Simulation summary

1. C15H13NiS4 (P-1): HSE06 calculated direct band gap 1.79 eV
2. Ba3Ru2O9 (R-3c): r²SCAN number of electrons in occupied 5p states per Ba atom 5.9, Ba 5p-band center vs. EF (occupied states) -11.62 eV, number of electrons in occupied 4d states per Ru atom 5.5, Ru 4d-band center vs. EF (occupied states) -5.17 eV, number of electrons in occupied 2p states per O atom 4.9, O 2p-band center vs. EF (occupied states) -3.27 eV
3. InGa (C2/m): r²SCAN imaginary part of the dielectric constant due to interband transitions at 0.5 eV 95, imaginary part of the dielectric constant due to interband transitions at 0.75 eV 73, imaginary part of the dielectric constant due to interband transitions at 1 eV 52, imaginary part of the dielectric constant due to interband transitions at 1.25 eV 37, imaginary part of the dielectric constant due to interband transitions at 1.5 eV 28, imaginary part of the dielectric constant due to interband transitions at 2 eV 30
4. Mg2NbPt3 (P4/mmm): r²SCAN optical dielectric constant (real part, 633 nm) -11, ε″(633 nm) 19
5. KReBr6 (C2/c): r²SCAN+rVV10 volume 30.4 Å³/atom
6. Fe3Al2Ge (P63/mmc): r²SCAN net magnetization 0.00 μ_B/atom
7. Ba2SnAsP (P2_1/m): r²SCAN+rVV10 distance between the nearest tin and arsenic atoms 2.65 Å, distance between the nearest tin and phosphorus atoms 2.69 Å, distance between the nearest barium and phosphorus atoms 3.23 Å, distance between the nearest barium and arsenic atoms 3.27 Å
8. K2MgO2 (Ibam): r²SCAN conduction-band effective mass 0.41 m0
9. YGeSe (P4/nmm): r²SCAN average net Bader charge per Y atom 1.85 e, average net Bader charge per Ge atom -0.55 e, average net Bader charge per Se atom -1.29 e
10. Li3MnCr2S6 (C2/m): r²SCAN shifted to the HSE06 gap n(589 nm) nearly ⊥ ab 2.59, refractive index along the b axis at 589 nm 3.02, refractive index at 589 nm for light polarized at 9° to a 3.28
11. Nb2MnFe3 (P6_3/mmc): r²SCAN number of electrons in occupied 4d states per Nb atom 4.4, Nb 4d-band center vs. EF (occupied states) -2.27 eV, number of electrons in occupied 3d states per Mn atom 5.7, Mn 3d-band center vs. EF (occupied states) -2.58 eV, number of electrons in occupied 3d states per Fe atom 6.7, Fe 3d-band center vs. EF (occupied states) -2.71 eV
12. Ba6Cu3N5 (P4_2mc): r²SCAN mean Ba Bader volume 27.8 Å3, mean Cu Bader volume 19.1 Å3, mean N Bader volume 18.2 Å3